[r2SCAN+rVV10] VMo₃N₄ [P-3m1], vanadium-site manganese (Mn(V)), 1 in 4 (remark: doubtful): density of states within about 0.4 eV of the Fermi energy = 0.415 states/eV per atom